DFT results

ordered Hf0.5Zr0.5O2 [P21], zirconium-site chromium, ordered alloy, under the most favorable growth conditions for the defect, Δμ_Cr = -4.49 eV and Δμ_Zr = -9.04 eV relative to the elemental phases by r²SCAN with HSE06 band edges (remark: not checked against measurements) → formation energy with the Fermi level at midgap 0.57 eV